First-principles data

N₂ adsorbed at the Cd site of MgO(001) under −1% strain by PBE-D3 => distance from the adsorption site 3.26 Å, vacuum level shift -0.068 eV
ThAu2Hg (Pmmn) by r2SCAN meta-GGA => ΔHf -0.60 eV/atom
Rb₂C₂O₄ (Pbam) by r2SCAN meta-GGA => total magnetic moment per atom 0.00 μB/atom
Cs3C8 (R-3m), (0001) surface, another cut by r2SCAN+rVV10 => specific surface energy 0.15 J m⁻²